{"formula": "Mg5Sc3", "sg": "Cmmm", "case": "neutral Sc vacancy (8-fold site), 32-atom cell, Mg-rich", "xc": "PET-OMAD-S (machine-learned potential)", "ΔE_f [eV]": 0.9}